MgO (space group P63/mmc) (300 K) was studied in r²SCAN, where its median free path ℓ of the phonons that carry heat equals 14 nm, its median group speed of heat-conducting phonon modes equals 4.8 km s⁻¹ and its median relaxation time of heat-carrying phonons equals 2.8 ps.

Sr2P2S6 (space group P21/c) (600 K) was studied in r²SCAN, where its median free path ℓ of the phonons that carry heat equals 17 nm, its median group speed of heat-conducting phonon modes equals 2.4 km s⁻¹ and its median relaxation time of heat-carrying phonons equals 5.6 ps.

CoGeF6 (space group R-3) (at 300 K) was studied in r2SCAN+U, where its median free path ℓ of the phonons that carry heat equals 22 nm, its median group speed of heat-conducting phonon modes equals 3.2 km s⁻¹ and its median relaxation time of heat-carrying phonons equals 6.9 ps.

Ca3(BO3)As (space group P63/mmc) (300 K) was studied in r²SCAN, where its median free path ℓ of the phonons that carry heat equals 16 nm, its median group speed of heat-conducting phonon modes equals 3.1 km s⁻¹ and its median relaxation time of heat-carrying phonons equals 5.6 ps.

MnGe2O6 (space group P42/mnm) (600 K) was studied in r2SCAN+U, where its median free path ℓ of the phonons that carry heat equals 31 nm, its median group speed of heat-conducting phonon modes equals 4.6 km s⁻¹ and its median relaxation time of heat-carrying phonons equals 5.7 ps.

Ag2Mn2AlS6 (space group C2/m) (300 K) was studied in r²SCAN, where its median free path ℓ of the phonons that carry heat equals 1.6 nm, its median group speed of heat-conducting phonon modes equals 2.1 km s⁻¹ and its median relaxation time of heat-carrying phonons equals 0.78 ps.

Within r²SCAN, Nd2WO6 (space group P212121) (600 K) is found to have a median free path ℓ of the phonons that carry heat of 25 nm, a median group speed of heat-conducting phonon modes of 2.4 km s⁻¹ and a median relaxation time of heat-carrying phonons of 7.7 ps.

Within r²SCAN, Zr3Cu (space group P4/mmm) (300 K) is found to have a median free path ℓ of the phonons that carry heat of 4.9 nm, a median group speed of heat-conducting phonon modes of 2.4 km s⁻¹ and a median relaxation time of heat-carrying phonons of 2.1 ps.

Within r²SCAN, Sr2AgBiO6 (space group P21/c) (300 K) is found to have a median free path ℓ of the phonons that carry heat of 39 nm, a median group speed of heat-conducting phonon modes of 2.3 km s⁻¹ and a median relaxation time of heat-carrying phonons of 14 ps.

Within r²SCAN, CuAl2CrTi2S8 (space group Cm) (300 K) is found to have a median free path ℓ of the phonons that carry heat of 140 nm, a median group speed of heat-conducting phonon modes of 3.6 km s⁻¹ and a median relaxation time of heat-carrying phonons of 33 ps.

Within r2SCAN+U, Ca3Mg2Fe(CO3)6 (space group P-1) (600 K) is found to have a median free path ℓ of the phonons that carry heat of 8.3 nm, a median group speed of heat-conducting phonon modes of 3.5 km s⁻¹ and a median relaxation time of heat-carrying phonons of 1.9 ps.

Ca5SnSe6 (space group C2/m) (300 K) was studied in r2SCAN+rVV10, where its median free path ℓ of the phonons that carry heat equals 46 nm, its median group speed of heat-conducting phonon modes equals 2.3 km s⁻¹ and its median relaxation time of heat-carrying phonons equals 16 ps.